Q: What does HSEsol give for the niobium–zinc complex (Nb_Sn–Zn_Sn) in rutile SnO2 in P4_2/mnm (in its lowest form at each charge) (remark: the supercell may bias an open shell's anisotropy; not checked against measurements)?
A: The ∂E^f/∂ε_biax, (001) plane, tensile ε > 0, q = +1, E_F = VBM is -24 meV/%, the minimum ∂E_form/∂ε over orientations, uniaxial tension along [100] with lateral relaxation, charge state +1, Fermi level at E_v is -11 meV/% and the formation energy change per unit tensile strain under [100] uniaxial stress, highest value over orientations, q = +1, E_F at the valence band maximum is 1 meV/%.

Task: estimate the r2SCAN result for Ga on Al's site next to interstitial O in α-Al2O3 in R-3c (in its lowest form at each charge) (remark: the supercell may bias an open shell's anisotropy; not checked against measurements).
Answer: ∂E^f/∂ε_biax, (001) plane, tensile ε > 0, q = +1, E_F = VBM -253 meV/%, minimum ∂E_form/∂ε over orientations, uniaxial tension along [100] with lateral relaxation, charge state +1, Fermi level at E_v -137 meV/% and formation energy change per unit tensile strain under [100] uniaxial stress, highest value over orientations, q = +1, E_F at the valence band maximum -59 meV/%

Task: estimate the r2SCAN result for the aluminum–nitrogen complex (Al_Ge–N_O) in hexagonal GeO2 (in its lowest form at each charge) (remark: the supercell may bias an open shell's anisotropy; depends on the cell's size; not checked against measurements).
Answer: ∂E^f/∂ε_biax, (001) plane, tensile ε > 0, q = +1, E_F = VBM -43 meV/%, minimum ∂E_form/∂ε over orientations, uniaxial tension along [100] with lateral relaxation, charge state +1, Fermi level at E_v -38 meV/% and formation energy change per unit tensile strain under [100] uniaxial stress, highest value over orientations, q = +1, E_F at the valence band maximum 30 meV/%

Task: estimate the HSE06 result for B on Si's site next to N on O's site in alpha-quartz SiO2 in P3221 (in its lowest form at each charge) (remark: the supercell may bias an open shell's anisotropy; not checked against measurements).
Answer: ∂E^f/∂ε_biax, (001) plane, tensile ε > 0, q = -1, E_F = VBM 34 meV/%, minimum ∂E_form/∂ε over orientations, uniaxial tension along [100] with lateral relaxation, charge state -1, Fermi level at E_v 0 meV/% and formation energy change per unit tensile strain under [100] uniaxial stress, highest value over orientations, q = -1, E_F at the valence band maximum 32 meV/%

Q: What does r2SCAN give for the calcium–germanium complex (Ca_Y–Ge_Y) in cubic Y2O3 (in its lowest form at each charge) (remark: the supercell may bias an open shell's anisotropy; not checked against measurements)?
A: The lower bound over defect orientations of the formation energy change per unit tensile biaxial strain in the (001) plane, charge +2, Fermi level at VBM is -7 meV/%, the max. slope of formation energy vs. (001) biaxial tensile strain across orientational variants of the defect, q = +2, E_F = VBM is 96 meV/%, the minimum ∂E_form/∂ε over orientations, uniaxial tension along [110] with lateral relaxation, charge state +2, Fermi level at E_v is -10 meV/% and the formation energy change per unit tensile strain under [110] uniaxial stress, highest value over orientations, q = +2, E_F at the valence band maximum is 47 meV/%.

Task: estimate the HSE06 result for the nitrogen–hydrogen complex (N_O–H_i) in sinoite (Si2N2O) (in its lowest form at each charge) (remark: the supercell may bias an open shell's anisotropy; not checked against measurements).
Answer: ∂E^f/∂ε_biax, (001) plane, tensile ε > 0, q = +1, E_F = VBM 14 meV/% and strain sensitivity of the charged-state formation energy at the VBM, q = +1, uniaxial tensile stress along [100], signed per unit tensile strain 13 meV/%

Task: estimate the HSE06 result for the magnesium–nitrogen complex (Mg_Sc–N_O) in cubic Sc2O3 in Ia-3 (in its lowest form at each charge) (remark: the supercell may bias an open shell's anisotropy; not checked against measurements).
Answer: lower bound over defect orientations of the formation energy change per unit tensile biaxial strain in the (001) plane, charge +3, Fermi level at VBM -128 meV/%, max. slope of formation energy vs. (001) biaxial tensile strain across orientational variants of the defect, q = +3, E_F = VBM -89 meV/%, minimum ∂E_form/∂ε over orientations, uniaxial tension along [110] with lateral relaxation, charge state +3, Fermi level at E_v -81 meV/% and formation energy change per unit tensile strain under [110] uniaxial stress, highest value over orientations, q = +3, E_F at the valence band maximum -17 meV/%

Task: estimate the DD-r2SCAN result for the aluminum–nitrogen complex (Al_Zr–N_O) in baddeleyite (ZrO2) (in its lowest form at each charge) (remark: the supercell may bias an open shell's anisotropy; not checked against measurements).
Answer: ∂E^f/∂ε_biax, (001) plane, tensile ε > 0, q = +3, E_F = VBM -38 meV/% and strain sensitivity of the charged-state formation energy at the VBM, q = +3, uniaxial tensile stress along [100], signed per unit tensile strain 38 meV/%

Task: estimate the DD-r2SCAN result for the carbon–hafnium complex (C_Si–Hf_Si) in β-Si3N4 (in its lowest form at each charge) (remark: the supercell may bias an open shell's anisotropy; not checked against measurements).
Answer: ∂E^f/∂ε_biax, (001) plane, tensile ε > 0, q = -1, E_F = VBM -283 meV/%, minimum ∂E_form/∂ε over orientations, uniaxial tension along [100] with lateral relaxation, charge state -1, Fermi level at E_v -301 meV/% and formation energy change per unit tensile strain under [100] uniaxial stress, highest value over orientations, q = -1, E_F at the valence band maximum 59 meV/%